Calculated properties

formula & symmetry & case & functional & remark & result \\
\hline
iron cobalt arsenide FeCoAs & #157 & rhodium atom occupying a cobalt lattice site (Rh$_{\mathrm{Co}}$), 1 in 9 & DFT (r2SCAN) & - & near-Fermi-level density of states (DOS, window half-width ≈ 0.4 eV) 0.671 states/eV per atom; spin polarization near the Fermi level -34.10 %; net spin magnetic moment per cell 26.81 μ_B; maximum atom-resolved spin moment 2.895 μ_B \\
zirconium titanium telluride ZrTiTe$_4$ & #10 & neutral nitrogen interstitial (N$_{\mathrm{i}}$), 48-atom cell, from the pure elements & DFT (LDA) & doubtful: it includes the strain energy of another functional's geometry & formation enthalpy -0.53 eV \\
Sr$_3$SeF$_3$ & #148 & - & DFT (PBEsol) & - & calculated largest gap near E$_F$ 1.896 eV; calculated energy gap between occupied and unoccupied states 0.769 eV \\
cadmium mercury zinc telluride Cd$_3$HgZn$_2$Te$_6$ & #156 & neutral copper interstitial (Cu$_{\mathrm{i}}$), 36-atom cell, from the pure elements & hybrid DFT (HSE06) & doubtful: it includes the strain energy of another functional's geometry & formation enthalpy 2.12 eV \\
Pb$_3$Sn$_3$SeTe$_5$ & #10 & neutral lead monovacancy (V$_{\mathrm{Pb}}$) (next to 2 Se and 4 Te), 24-atom cell, from the pure elements & r²SCAN+rVV10 & doubtful: it includes the strain energy of another functional's geometry & formation enthalpy 1.41 eV \\
vanadium niobium molybdenum oxide VNbMo$_2$O$_{10}$ & #99 & - & hybrid DFT (HSE06) & - & near-Fermi-level density of states (DOS, window half-width ≈ 0.4 eV) 0.118 states/eV per atom; maximum atom-resolved spin moment 0.726 μ_B \\
neptunium arsenide NpAs$_2$ & #129 & - & DFT (r2SCAN) & - & magnetic moment per atom 1.01 μ_B/atom \\
hafnium titanium carbide HfTi$_2$C$_3$ & #139 & (110) slab, 13.3 Å film & HSEsol & - & electron work function 4.48 eV \\
BeHgZnS3 & Imm2 & - & hybrid DFT (HSE06) & - & unit-cell edge length a 3.750 Å; unit-cell parameter b 3.759 Å; cell length c 16.72 Å; theoretical density 5.231 g/cm³; mean distance to the closest neighbouring atom 2.283 Å; min. internuclear distance 2.166 Å \\
LaNi4Ge2 & I4/mcm & (101) surface, 10.5 Å film & DFT (r2SCAN) & - & mean distance to the closest neighbouring atom 2.418 Å; vertical distance between the film's topmost and bottommost nuclei 9.515 Å; min. internuclear distance 2.325 Å \\
tungsten boride W$_3$B & #63 & neutral boron monovacancy (V$_{\mathrm{B}}$), 24-atom cell & DFT (PBEsol) & - & near-Fermi-level density of states (DOS, window half-width ≈ 0.4 eV) 0.584 states/eV per atom \\
hafnium niobium cobalt silicide HfNbCoSi$_2$ & #12 & (010) slab, 7.6 Å film & hybrid DFT (HSE06) & - & near-Fermi-level density of states (DOS, window half-width ≈ 0.2 eV) 0.422 states/eV per atom \\
Mg$_3$Zn$_4$S$_2$Se$_5$ & #160 & neutral magnesium monovacancy (V$_{\mathrm{Mg}}$) (next to 1 S and 3 Se), 42-atom cell, from the pure elements & DFT (r2SCAN) & - & formation enthalpy 5.51 eV \\
TaPtS$_2$Se$_2$ & #156 & neutral antisite platinum on the tantalum sublattice (Pt$_{\mathrm{Ta}}$), 24-atom cell, from the pure elements & hybrid DFT (HSE06) & doubtful: it includes the strain energy of another functional's geometry & formation enthalpy 2.32 eV \\
La-Pt-Al compound LaPt$_4$Al$_3$ & #166 & zinc atom occupying an aluminum lattice site (Zn$_{\mathrm{Al}}$) (8-fold site), 1 in 21 & optB88-vdW & doubtful: it includes the strain energy of another functional's geometry & substitution energy E$_{sub}$ 1.15 eV \\
silver bismuth fluoride AgBi$_2$F$_8$ & #12 & (110) slab, 3.5 Å film & DFT (LDA) & - & electron work function 7.11 eV \\